{"formula": "B-segregated Ru(0001)/TiN(001) coincidence interface", "case": "substituting for Ru 1.3 Å from the interface plane, one solute atom per 1.01 nm², matched at 16:11 surface cells, rotated by 4.3°, TiN strained by 3.1% and -0.2%", "xc": "r²SCAN", "remark": "not checked against measurements; an idealized interface, with no sites tried inside the TiN", "solute binding energy relative to an interstitial site in bulk Ru, negative if bound [eV]": -1.37}